Calculated properties

third intermediate in the aqueous cleavage of the Si-O bond of Si(OSiH3)3-OH (a cluster model of SiO2) by water, 3 further explicit waters, in pure water, associative path; at this point: adduct / ωB97M-V/SMD//B3LYP-D4 / bond order (Wiberg) of the Si–O linkage to the departing fragment: 0.33 / IAO charge on the central Si atom: 1.87 e / IAO partial charge of the leaving oxygen atom: -0.71 e
single W adatom on Cu(111) with Zn in a quarter of its top layer / RPBE (remark: the same calculation in r2SCAN+rVV10 missed its lab check on metal adatoms; the added element's arrangement is assumed) / atomic adsorption energy with respect to the isolated atom (negative means binding): -2.708 eV
amorphous In-Ga-Zn oxide (In:Ga:Zn = 1:4:1), Ga atom (bonded to 4 O; 3.35 Å from the defect) at interstitial H (charge -1; as H on metal; nearest metals Ga at 1.6 Å, Ga at 2.2 Å, Ga at 3.2 Å, Ga at 3.3 Å and In at 3.4 Å) / r2SCAN meta-GGA (remark: such values missed their lab check; a learned potential made the glass; usually not the lowest form at this charge; includes a lasting rearrangement of the glass; the sign means little, as η is near 1) / ⁷¹Ga quadrupolar coupling constant C_Q: 7.7 MHz / quadrupole asymmetry parameter η: 0.94
InGaZnO4 in a low-density amorphous state at 5.53 g/cm³, nearest metal to an H on metal at an O vacancy holding two H (charge +2) / HSE06 ΔSCF on r2SCAN geometries (remark: not checked against measurements; a learned potential made the glass; some sites include a lasting rearrangement of the glass) / Ga 2p binding energy shift scatter (1σ, 4 sites where the selected atom is Ga): 0.28 eV
MoI2 on the (321) surface of molybdenum / optB88-vdW//rev-vdW-DF2 (remark: the same calculation in rev-vdW-DF2 missed its lab check; some starts fell apart, so it may be short-lived) / formation energy relative to Mo(s), HI(g) and H2(g): -4.99 eV
zinc-blende AlAs [F-43m], interstitial Zn, in the growth that favours it most, with chemical potentials relative to the elements of 0 eV for Zn / r2SCAN with HSE06 band edges (remark: a lower state may be missing; not checked against measurements) / formation energy in the +2 charge state with the Fermi level at the valence band maximum: 0.05 eV / formation energy in the +1 charge state with the Fermi level at the valence band maximum: 1.33 eV / formation energy in the 0 charge state with the Fermi level at the valence band maximum: 2.57 eV / E_form (E_F at midgap): 2.14 eV
polar o-Hf0.5Zr0.5O2 with 6.25% of the cations replaced by Gd and 1.56% of the O sites left vacant as compensation, no applied stress, random alloy modelled by one Hf15Zr15Gd2O63 SQS, single-domain, axis convention: 1 the longest axis, 3 parallel to P on the fluorite-referenced branch / DFT (PBEsol) (remark: not checked against measurements) / C11: 357 GPa / C22: 367 GPa / C33: 361 GPa / C23: 124 GPa / C13: 115 GPa / C12: 145 GPa
Ge, point defect Mn_Ge, chemical potentials referenced to the elemental phases / HSE06 hybrid DFT (remark: an unsure finite-size correction; a hybrid suits this metal reservoir poorly; not checked against measurements) / E_form (E_F at midgap): 0.81 eV / ground-state defect charge for E_F − E_V = E_g/2: -1 e / formation energy in the -1 charge state with the Fermi level at the valence band maximum: 1.19 eV / formation energy in the -2 charge state with the Fermi level at the valence band maximum: 1.89 eV
N2H4 adsorbate on hydroxylated hexagonal wurtzite ZnO(10-10) with surface densities of 3.0 nm⁻² terminal OH, 3.0 nm⁻² bridging OH and 3.0 nm⁻² H2O, adsorbed without dissociation, 0.75/nm² / r2SCAN+rVV10 / Bader net charge on the adsorbed molecule or its fragments: 0.09 e / E_vac(after adsorption) − E_vac(before adsorption): -0.30 eV
ordered Hf0.5Zr0.5O2 [Pc, No. 7], point defect Cu_Hf, polar orthorhombic phase, Hf and Zr in alternate (001) planes, charge 0, spin 3/2, about C1 symmetry, nucleus: Cu with 6 O at 1.96 to 2.17 Å, part of the defect and with the most spin / DD-PBE0 on HSE06 geometries (remark: not checked against measurements; a lower, rearranged state exists) / ⁶³Cu NQCC (eQV_zz/h): -8.07 MHz
the reaction H2* + Cl* → HCl* + H* on Ru(0001) precovered with 6.9 Cl per nm², 1.02 nm² cell / harmonic transition-state theory on rev-vdW-DF2 (remark: this method missed its lab check on clean surfaces' barriers) / log10(k_f/s⁻¹) at 200 °C, per site at unit coverages: -1.4 / log10(k_f/s⁻¹) at 300 °C, per site at unit coverages: 0.4 / log10(k_f/s⁻¹) at 400 °C, per site at unit coverages: 1.7
amorphous SiO2 surface with an OH density of 4.1 nm⁻², Si2Cl6 adsorbed, surface cell area 1.45 nm² / transition-state theory on ωB97M-V//r2SCAN+rVV10 (remark: not checked against measurements; one patch of a glass that a learned potential made; the slab has a lower form) / molecular desorption activation energy from the local Arrhenius slope at 250 °C: 0.73 eV / log10 of the molecular desorption rate constant in s⁻¹ at 150 °C: 8.3 / log10 of the molecular desorption rate constant in s⁻¹ at 250 °C: 10.0 / log10 of the molecular desorption rate constant in s⁻¹ at 350 °C: 11.1 / log10 of the molecular desorption rate constant in s⁻¹ at 450 °C: 11.9